## bare Ru(0001), reaction HfCp(NMe2)3 → C11H22HfN3* + H* (by C-H scission; HfCp(NMe2)3 = (cyclopentadienyl)tris(dimethylamido)hafnium) at a full inhibitor layer of HCOOH (bound by HCOOH → CHO2* + ½ H2; 7.6 per nm²), 1.57 nm² cell
r2SCAN+rVV10 results
remark: an unconfirmed saddle; the inhibitors move aside, over an unknown barrier
Bader atomic charge of the Ru atom taking part in the reaction, at the transition state: 0.08 e
Bader atomic charge of the C atom taking part in the reaction, at the transition state: 0.55 e
Bader atomic charge of the H atom taking part in the reaction, at the transition state: -0.16 e